PBEsol predicts that Zn5S3Se2 (R3m) (at 2 GPa) has an effective mass of electrons of 0.15 m₀.

PBE predicts that ScBN2 (Cm) (-1% biaxial strain in the (001) plane) has an effective mass of electrons of 0.80 m₀.

r2SCAN+rVV10 predicts that CdSn2ZnO4 (Imm2) has an effective mass of electrons of 2.68 m₀.

GFN1-xTB (tight binding) predicts that ordered Ge0.2Si0.8C (I-4) (remark: doubtful) has an effective mass of electrons of 0.41 m₀.

TPSS predicts that Mg6Zn2Te7Se (Imm2) (-2.25% biaxial strain in the (001) plane) (remark: doubtful: the result may have an error that comes from the set-up or the analysis) has an effective mass of electrons of 0.56 m₀.

r2SCAN+D3(BJ) predicts that K2NaAsCl6 (Fm-3m) (at 1 GPa) has an effective mass of electrons of 0.54 m₀.

PBE+D3(BJ) predicts that Hf2ZrS6 (C2/m) (-1.5% biaxial strain in the (001) plane) (remark: doubtful) has an effective mass of electrons of 0.49 m₀.

rev-vdW-DF2 predicts that WMo3S4Se4 (P3m1) (+1.8% shear strain between [11-20] and [1-100]) (remark: doubtful: the gap is so narrow that the bands may be inverted) has an effective mass of electrons of 0.64 m₀.

optB88-vdW predicts that W2Mo2Se3Te5 (P3m1) has an effective mass of electrons of 0.47 m₀.

r2SCAN+rVV10 gives open-framework Si (Si24) (Cmcm) (-3% biaxial strain in the (100) plane) an effective mass of electrons of 0.29 m₀. Measurements on unstrained Si (phase not stated) find an electron mass of 0.19 m_e (lowest value of the anisotropic mass).

LDA gives calcite-type InBO3 (-4.5% biaxial strain in the (10-10) plane) an effective mass of electrons of 0.47 m₀.

LDA gives TlSbO3 (R-3) (on the lattice of KSbO3) an effective mass of electrons of 1.80 m₀.

PBEsol predicts that Y3Al2InN6 (P31m) has an effective mass of electrons of 0.23 m₀.

LDA gives ScGaO3 (R32) an effective mass of electrons of 0.42 m₀.

revPBE predicts that a 2D slab of MoSeTe (+0.75% uniaxial strain in its plane, at right angles to a shortest lattice vector) has an effective mass of electrons of 0.59 m₀.

WC predicts that Cs2YAgF6 (Fm-3m) (+3% biaxial strain in the (110) plane) has an effective mass of electrons of 0.51 m₀.